Computed values

Calculations on an O atom (bonded to 1 In, 1 Ga and 1 Zn at 1.84 to 2.06 Å) in amorphous mixed oxide of indium, gallium and zinc in the atomic proportions 3:1:2 (melt-quench model no. 5, without defects) with r2SCAN with semicore states (remark: such values missed their lab check; a learned potential made the glass) yield a quadrupole coupling C_Q of ¹⁷O of 5.59 MHz.
Calculations on an O atom (bonded to 1 In, 1 Ga and 2 Zn; 3.44 Å from the defect) at an O vacancy (charge 0; the missing O was bonded to 2 Ga and 1 Zn; nearest metals Ga at 1.6 Å, Ga at 1.7 Å, Zn at 1.8 Å, Ga at 3.7 Å and Zn at 3.9 Å) in amorphous mixed oxide of indium, gallium and zinc in the atomic proportions 1:3:2 with HSE06 on r2SCAN geometries (remark: such values missed their lab check; a learned potential made the glass) yield a quadrupole coupling C_Q of ¹⁷O of -1.79 MHz.
With LAK on r2SCAN geometries, we obtain for an O atom (bonded to 3 In and 1 Ga; 2.70 Å from the defect) at an O vacancy (charge +2; the missing O was bonded to 1 In, 1 Ga and 2 Zn; nearest metals Zn at 2.1 Å, In at 2.2 Å, Zn at 2.3 Å, Ga at 2.6 Å and Ga at 3.6 Å) in amorphous InGaZnO4 (cooled at 3 K/ps) (remark: such values missed their lab check; a learned potential made the glass; includes a lasting rearrangement of the glass) a quadrupole coupling C_Q of ¹⁷O of -3.41 MHz.
With r2SCAN, we obtain for an O atom (bonded to 2 In and 1 Zn; 3.22 Å from the defect) at an O vacancy holding two H (charge 0; as two H on metals; the missing O was bonded to 3 In; nearest metals In at 2.0 Å, In at 2.2 Å, In at 2.5 Å, Zn at 2.6 Å and In at 3.6 Å) in amorphous mixed oxide of indium, gallium and zinc in the atomic proportions 3:1:1 (remark: such values missed their lab check; a learned potential made the glass) a quadrupole coupling C_Q of ¹⁷O of -4.71 MHz and a field-gradient asymmetry η of 0.75.
With HSE06 on r2SCAN geometries, we obtain for an O atom (bonded to 1 Ga and 2 Zn; 3.10 Å from the defect) at interstitial H (charge -1; as a hydroxyl; nearest metals Ga at 2.4 Å, Zn at 2.5 Å, Zn at 2.5 Å, Zn at 2.6 Å and Zn at 3.0 Å) in amorphous GaZnO_x (Ga/Zn = 1/2) (remark: such values missed their lab check; a learned potential made the glass; it may ionize in a larger cell; metals trap two of the electrons, and in HSE06 such forms are almost never as stable as charge +1) a quadrupole coupling C_Q of ¹⁷O of 5.60 MHz.
With r2SCAN with semicore states, we obtain for an O atom (bonded to 3 In and 1 Ga at 1.97 to 2.20 Å) in amorphous In-Ga-Zn oxide (In:Ga:Zn = 10:1:1) (defect-free, quenched sample 3) (remark: such values missed their lab check; a learned potential made the glass; the sign means little, as η is near 1) a quadrupole coupling C_Q of ¹⁷O of -1.49 MHz.
Calculations on an O atom (bonded to 3 Ga; 3.93 Å from the defect) at an O vacancy (charge 0; the missing O was bonded to 3 Ga; nearest metals Ga at 1.4 Å, Ga at 1.6 Å, Ga at 2.1 Å, Ga at 3.0 Å and Ga at 3.4 Å) in amorphous Ga2O3 (a-Ga2O3) with LAK on r2SCAN geometries (remark: such values missed their lab check; a learned potential made the glass) yield a quadrupole coupling C_Q of ¹⁷O of 3.84 MHz.
Calculations on an O atom (bonded to 1 In and 2 Ga; 3.25 Å from the defect) at an O vacancy holding one H (charge -1; as H on metal; the missing O was bonded to 2 In and 1 Ga; nearest metals Ga at 1.5 Å, In at 1.7 Å, In at 2.3 Å, Ga at 3.8 Å and In at 3.9 Å) in amorphous mixed oxide of indium, gallium and zinc in the atomic proportions 2:1:1 with LAK on r2SCAN geometries (remark: such values missed their lab check; a learned potential made the glass; metals trap two of the electrons, and in HSE06 such forms are almost never as stable as charge +1) yield a quadrupole coupling C_Q of ¹⁷O of 4.54 MHz.
With r2SCAN, we obtain for an O atom (bonded to 1 In and 2 Ga at 1.85 to 2.08 Å) in amorphous mixed oxide of indium, gallium and zinc in the atomic proportions 4:2:3 (melt-quench model no. 1, without defects) (remark: such values missed their lab check; a learned potential made the glass) a quadrupole coupling C_Q of ¹⁷O of 5.62 MHz and a field-gradient asymmetry η of 0.06.
With HSE06 on r2SCAN geometries, we obtain for an O atom (bonded to 2 In, 1 Ga and 1 Zn at 1.89 to 2.48 Å) in amorphous mixed oxide of indium, gallium and zinc in the atomic proportions 1:3:6 (melt-quench model no. 4, without defects) (remark: such values missed their lab check; a learned potential made the glass) a quadrupole coupling C_Q of ¹⁷O of -2.40 MHz.
Calculations on an O atom (bonded to 1 In, 1 Ga and 1 Zn; to 2 In, 1 Ga and 1 Zn without the defect; 2.92 Å from the defect) at an O vacancy holding one H (charge -1; as H on metal; the missing O was bonded to 1 In and 2 Ga; nearest metals In at 1.6 Å, Ga at 1.7 Å, Ga at 2.0 Å, Zn at 3.4 Å and In at 3.8 Å) in amorphous mixed oxide of indium, gallium and zinc in the atomic proportions 1:2:1 with HSE06 on r2SCAN geometries (remark: such values missed their lab check; a learned potential made the glass; metals trap two of the electrons, and in HSE06 such forms are almost never as stable as charge +1) yield a quadrupole coupling C_Q of ¹⁷O of -4.00 MHz.
Calculations on an O atom (bonded to 3 Ga at 1.83 to 1.89 Å) in amorphous Ga-Zn oxide (Ga:Zn = 2:1) (defect-free, quenched sample 2) with r2SCAN with semicore states (remark: such values missed their lab check; a learned potential made the glass) yield a quadrupole coupling C_Q of ¹⁷O of 5.19 MHz.
With LAK on r2SCAN geometries, we obtain for an O atom (bonded to 3 Ga; 2.50 Å from the defect) at an O vacancy holding two H (charge 0; as two H on metals; the missing O was bonded to 1 In and 2 Ga; nearest metals Ga at 1.8 Å, In at 2.1 Å, Ga at 2.9 Å, Ga at 3.0 Å and Ga at 3.3 Å) in amorphous InGaO_x (In/Ga = 1/1) (remark: such values missed their lab check; a learned potential made the glass; includes a lasting rearrangement of the glass) a quadrupole coupling C_Q of ¹⁷O of 4.45 MHz.
Calculations on an O atom (bonded to 2 In, 1 Ga and 1 Zn at 1.87 to 2.25 Å) in amorphous mixed oxide of indium, gallium and zinc in the atomic proportions 4:1:1 (melt-quench model no. 1, without defects) with r2SCAN with semicore states (remark: such values missed their lab check; a learned potential made the glass) yield a quadrupole coupling C_Q of ¹⁷O of -1.59 MHz.
Calculations on an O atom (bonded to 4 In; 3.34 Å from the defect) at an O vacancy (charge +2; the missing O was bonded to 2 In and 1 Ga; nearest metals In at 2.5 Å, In at 2.6 Å, Ga at 2.9 Å, Ga at 3.1 Å and In at 3.5 Å) in amorphous In-Ga oxide (In:Ga = 3:1) with r2SCAN (remark: such values missed their lab check; a learned potential made the glass) yield a quadrupole coupling C_Q of ¹⁷O of -2.02 MHz and a field-gradient asymmetry η of 0.28.
With r2SCAN, we obtain for an O atom (bonded to 2 In and 2 Zn; 2.83 Å from the defect) at an O vacancy holding one H (charge -1; as H on metal; the missing O was bonded to 3 In and 1 Zn; nearest metals Zn at 1.8 Å, In at 1.8 Å, In at 2.2 Å, Zn at 2.9 Å and In at 3.2 Å) in amorphous InZnO_x (In/Zn = 2/1) (remark: such values missed their lab check; a learned potential made the glass; it may ionize in a larger cell; metals trap two of the electrons, and in HSE06 such forms are almost never as stable as charge +1) a quadrupole coupling C_Q of ¹⁷O of -3.23 MHz and a field-gradient asymmetry η of 0.13.